Calculated properties

Q: What does r²SCAN+U give for Mg3 O16 Ru1 W4 [No. 13]?
A: The volume is 10.9 Å^3/atom.

Task: estimate the r²SCAN result for Li4Sr4Ga3AlN8 [P1].
Answer: net magnetization 0.00 μ_B/atom

Q: What does r²SCAN+rVV10 give for Cr2 Te4 Zr1 [No. 164]?
A: The shear elastic modulus is 25 GPa and the Young's modulus of elasticity is 62 GPa.

Task: estimate the LAK result for Li1 Na3 O2 [No. 2].
Answer: formation energy per atom -1.51 eV atom⁻¹

Task: estimate the r²SCAN result for Mn18 Sc3 Sn19 [No. 191].
Answer: D_calc 7.08 g/cm^3, E_compound − E_competing phases 63 meV per atom, cohesive energy 3.39 eV atom⁻¹ and density of states at the Fermi level 0.61 per eV per atom

Q: What does r²SCAN give for a (001)-oriented Ba4 Hf2 O10 Ta1 surface [No. 139]?
A: The electron work function is 2.30 eV.

Task: estimate the HSE06 result for F10 K12 Si1 Te3 [No. 47].
Answer: net magnetization 0.00 μ_B/atom

Q: What does r²SCAN give for Fe3PtB [Pm-3m]?
A: The site magnetic moment (max.) is 2.68 μ_B, the saturation magnetization is 1.67 T, the magnitude of the spin polarisation of the Fermi-level density of states is 45 % and the energy of the lowest non-ferromagnetic order relative to the ferromagnetic state is 112 meV per magnetic atom.

Task: estimate the r²SCAN+rVV10 result for Ba2 F1 Sb1 [No. 166].
Answer: computed band gap 1.16 eV

Task: estimate the r²SCAN result for Be5 Rh6 Ti1 [No. 65].
Answer: formation energy per atom -0.72 eV atom⁻¹

Task: estimate the r²SCAN result for Ge8 Mn9 Pd10 [No. 8].
Answer: net magnetization 0.94 μ_B/atom

Q: What does HSE06 give for chalcopyrite GaAlAs2?
A: The computed minimum direct band gap is 2.08 eV, the computed E_gap with SO coupling is 1.97 eV, the D_calc is 4.46 g/cm^3 and the E_compound − E_competing phases is 4 meV per atom.

Q: What does r²SCAN give for a (111)-oriented Hf2 Si2 V1 surface [No. 127]?
A: The surface energy per unit area is 2.25 J m-2.

Q: What does r²SCAN+D4 give for Te3 Zr1 [No. 11]?
A: The E_exfol is 18.7 meV/Å^2 and the E_exf (no vdW term) is 7 meV/Å^2.

Task: estimate the r²SCAN+rVV10 result for Ba2 In1 Sc1 Se4 Te1 [No. 36].
Answer: formation energy per atom -1.76 eV atom⁻¹

Q: What does r²SCAN give for the (100) surface of PbTi3O7 [P21/m]?
A: The surface energy per unit area is 0.64 J m-2.

Q: What does HSE06 give for RbGaO2 [I-42d]?
A: The computed band gap is 4.81 eV.

Task: estimate the HSE06 result for Al3 Cd1 N5 Si1 [No. 4].
Answer: volume 10.9 Å^3/atom

Task: estimate the r²SCAN+D4 result for Sb4As2Te3 [P-3m1].
Answer: volume 29.6 Å^3/atom

Q: What does r²SCAN give for Cr3Te4 [I-43m]?
A: The formation energy per atom is -0.40 eV atom⁻¹.

Task: estimate the r²SCAN+rVV10 result for Cd1 In1 Sb1 Te1 [No. 31].
Answer: shear elastic modulus 17 GPa and Young's modulus of elasticity 46 GPa

Task: estimate the HSE06 result for As3 Li12 Sb1 [No. 221].
Answer: net magnetization 0.00 μ_B/atom

Task: estimate the r²SCAN result for Nb5 Se8 Ta1 [No. 6].
Answer: net magnetization 0.00 μ_B/atom

Task: estimate the the study of adsorption in HSE06+D4 (starting from r²SCAN's structures) result for a (001)-oriented B6 Mo6 Tl1 surface [No. 115].
Answer: energy change on oxygen adsorption using the HSE06 hybrid functional with Grimme's D4 dispersion 0.58 eV

Task: estimate the r²SCAN result for a (11-23)-oriented hexagonal RhB surface.
Answer: surface energy per unit area 2.15 J m-2

Task: estimate the r²SCAN result for Mo4 N7 V2 [No. 186].
Answer: computed band gap 0.00 eV

Q: What does RPBE give for the (111) surface of TiCuGe [P4/nmm] (slab: large)?
A: The H adsorption energy (RPBE) is -0.50 eV, the N adsorption energy (RPBE) is -0.45 eV and the RPBE adsorption energy of H relative to that of N is -0.05 eV.

Q: What does r²SCAN+rVV10 give for a (001)-oriented As3 Ge1 K1 Si2 surface [No. 12]?
A: The surface energy per unit area is 0.31 J m-2.

Task: estimate the r²SCAN result for Ir1 Sc1 Te1 [No. 216].
Answer: volume 20.8 Å^3/atom

Task: estimate the r²SCAN result for Ba1 Ni1 O5 Pr2 [No. 127].
Answer: formation energy per atom -2.92 eV atom⁻¹

Task: estimate the r²SCAN result for a (0001)-oriented Ba6 Ca2 O18 Se3 Zn1 surface [No. 164].
Answer: E_vac − E_VBM 4.52 eV

Task: estimate the HSEsol result for C1 Hg26 S26 Si1 [No. 160].
Answer: D_calc 7.68 g/cm^3 and E_compound − E_competing phases 66 meV per atom